First-principles data

AlBr (space group Cmcm) by r2SCAN+D4 => bulk modulus 15 GPa